initially bare amorphous InGaZnO4, after adsorbing 6.9 H per nm², reaction H(g) → H(surface), 1.16 nm² cell / RPBE//r2SCAN+rVV10 (remark: not checked against measurements; a rebuilt layer, which a real surface needn't reach; one patch of a glass that a learned potential made) / mean differential reaction energy over the range from zero to this coverage -2.70 eV
initially clean NiAl(110) after adsorption of 4.3 Cl atoms per nm², reaction Cl(g) → Cl(surface), cell area 0.92 nm² / RPBE//r2SCAN+rVV10 (remark: r2SCAN+rVV10 missed its lab check) / mean differential reaction energy over the range from zero to this coverage -2.78 eV
O-covered W(110) at a coverage of 10.6 O atoms/nm², starting from the clean surface, reaction H2O(g) → O(surface) + H2(g), cell area 0.85 nm² / RPBE//r2SCAN+rVV10 (remark: r2SCAN+rVV10 missed its lab check) / mean differential reaction energy over the range from zero to this coverage -1.33 eV
H/β-Ga2O3(010) (reconstructed, no other adsorbates, H coverage 2.9 nm⁻²), reaction H(g) → H(surface), cell area 1.37 nm² / rev-vdW-DF2//r2SCAN+rVV10 (remark: not checked against measurements; a rebuilt layer, which a real surface needn't reach) / mean differential reaction energy over the range from zero to this coverage -3.06 eV
initially bare (-111) surface of monoclinic HfO2 with sulfur replacing 0.8 oxygen atoms per square nanometer, reaction O(surface) + H2S(g) → S(surface) + H2O(g), cell area 1.31 nm² / RPBE//r2SCAN+rVV10 (remark: not checked against measurements) / mean differential reaction energy over the range from zero to this coverage -0.26 eV
initially clean RuAl(110) after adsorption of 8.0 F atoms per nm², reaction F(g) → F(surface), cell area 1.00 nm² / rev-vdW-DF2//r2SCAN+rVV10 (remark: r2SCAN+rVV10 missed its lab check; a rebuilt layer, which a real surface needn't reach; r2SCAN+rVV10's magnetism here may be an artefact) / mean differential reaction energy over the range from zero to this coverage -5.26 eV
rearranged form of amorphous Si3N4 with F and NH, after replacing 3.4 N per nm² by 3 F each, reaction N(surface) + 3 HF(g) → 3 F(surface) + NH3(g), cell area 1.16 nm² / r2SCAN+rVV10 (remark: not checked against measurements; a rebuilt layer, which a real surface needn't reach; its edge-sharing tetrahedra may be unusually reactive; one patch of a glass that a learned potential made) / mean differential reaction energy over the range from zero to this coverage -3.93 eV / incremental reaction energy, averaged from 2.6 per nm² up to this coverage -2.86 eV
rearranged model of OH-containing a-SiO2 with HF adsorbed at an areal density of 0.7 nm⁻², reaction HF(g) → HF(surface, split or whole), cell area 1.45 nm² / RPA@PBEsol//r2SCAN+rVV10 (remark: not checked against measurements; a rebuilt layer, which a real surface needn't reach; one patch of a glass that a learned potential made) / mean differential reaction energy over the range from zero to this coverage -1.08 eV
initially bare rutile TiO2(110), after adsorbing 1.7 HBr per nm², reaction HBr(g) → HBr(surface, split or whole), 1.15 nm² cell / r2SCAN+rVV10 (remark: not checked against measurements; sensitive to the slab's thickness) / mean differential reaction energy over the range from zero to this coverage -1.55 eV / incremental reaction energy, averaged from 0.9 per nm² up to this coverage -1.51 eV
Br-covered Mo(110) at a coverage of 4.8 Br atoms/nm², starting from the clean surface, reaction Br(g) → Br(surface), cell area 0.84 nm² / r2SCAN+rVV10 (remark: this method missed its lab check) / mean differential reaction energy over the range from zero to this coverage -4.24 eV
S-covered Cu(110) at a coverage of 2.8 S atoms/nm², starting from the clean surface, reaction S(g) → S(surface), cell area 0.72 nm² / r2SCAN+rVV10 (remark: this method missed its lab check) / mean differential reaction energy over the range from zero to this coverage -5.22 eV
O-exchanged, initially bare TiN(100) (11.2 N nm⁻² replaced), reaction N(surface) + H2O(g) + 1/2 H2(g) → O(surface) + NH3(g), cell area 0.71 nm² / RPBE//r2SCAN+rVV10 (remark: not checked against measurements; the slab may be too thin) / mean differential reaction energy over the range from zero to this coverage -0.13 eV / incremental reaction energy, averaged from 8.4 per nm² up to this coverage 0.16 eV
(0001) surface of AlN, three quarters of its topmost aluminum atoms capped by NH2 and the remainder by NH3, after exchanging 1.0 NH2 per square nanometer for bromine, reaction NH2(surface) + HBr(g) → Br(surface) + NH3(g), cell area 1.00 nm² / rev-vdW-DF2//r2SCAN+rVV10 (remark: not checked against measurements; the polar slab has an unscreened field) / mean differential reaction energy over the range from zero to this coverage -0.87 eV
HBr-treated Al2O3(0001) (alpha phase, bare before treatment, 10.2 molecules adsorbed per nm²), reaction HBr(g) → HBr(surface, split or whole), cell area 1.37 nm² / rev-vdW-DF2//r2SCAN+rVV10 (remark: not checked against measurements; a rebuilt layer, which a real surface needn't reach) / mean differential reaction energy over the range from zero to this coverage -0.68 eV / incremental reaction energy, averaged from 7.3 per nm² up to this coverage 1.11 eV
Cl-covered Al(111) at a coverage of 10.9 Cl atoms/nm², starting from the clean surface, reaction HCl(g) → Cl(surface) + 1/2 H2(g), cell area 0.83 nm² / RPBE//r2SCAN+rVV10 (remark: r2SCAN+rVV10 missed its lab check; a rebuilt layer, which a real surface needn't reach) / mean differential reaction energy over the range from zero to this coverage -0.97 eV
Si(100)-(2×1), with one OH and one H on each dimer, and every OH on the same side of the row, after replacing 3.4 OH per nm² by F, reaction OH(surface) + 1/2 F2(g) → F(surface) + 1/2 O2(g) + 1/2 H2(g), 1.18 nm² cell / HSE06//r2SCAN+rVV10 (remark: r2SCAN+rVV10 missed its lab check on metals) / mean differential reaction energy over the range from zero to this coverage -0.66 eV
initially bare monoclinic ZrO2(-111), after replacing 6.8 O per nm² by 2 Cl each, reaction O(surface) + Cl2(g) → 2 Cl(surface) + 1/2 O2(g), 1.33 nm² cell / rev-vdW-DF2//r2SCAN+rVV10 (remark: not checked against measurements; a rebuilt layer, which a real surface needn't reach) / mean differential reaction energy over the range from zero to this coverage -0.03 eV
initially bare wurtzite ZnO(10-10), after adsorbing 6.0 HCl per nm², reaction HCl(g) → HCl(surface, split or whole), 1.34 nm² cell / rev-vdW-DF2//r2SCAN+rVV10 (remark: not checked against measurements) / mean differential reaction energy over the range from zero to this coverage -1.81 eV / incremental reaction energy, averaged from 4.5 per nm² up to this coverage -1.11 eV
initially bare Si0.5Ge0.5(100), with buckled dimers (p(2×2)), after adsorbing 13.1 Br per nm², reaction Br(g) → Br(surface), cell area 1.23 nm² / RPBE//r2SCAN+rVV10 (remark: r2SCAN+rVV10 missed its lab check on metals; a rebuilt layer, which a real surface needn't reach; one random arrangement of the alloy) / mean differential reaction energy over the range from zero to this coverage -2.24 eV
initially bare NiSi(010) surface (Pnma, shortest axis b) at an adsorbed Cl coverage of 7.1 nm⁻², reaction Cl(g) → Cl(surface), cell area 1.13 nm² / RPBE//r2SCAN+rVV10 (remark: not checked against measurements; a rebuilt layer, which a real surface needn't reach; the starting surface has a lower form) / mean differential reaction energy over the range from zero to this coverage -2.90 eV
OH/H2O-terminated GaN(0001) (3:1, one ligand on every top Ga) after HCl adsorption at 1.0 nm⁻², reaction HCl(g) → HCl(surface, split or whole), cell area 1.05 nm² / HSE06//r2SCAN+rVV10 (remark: not checked against measurements; the polar slab has an unscreened field; the starting surface has a lower form) / mean differential reaction energy over the range from zero to this coverage -1.20 eV